DFT results

GGA-PBEsol gives Zn₂SnSSe₂ (space group Imm2, orthorhombic) a lowest zone-centre optic mode frequency (negative when imaginary) of -111.8 cm^-1.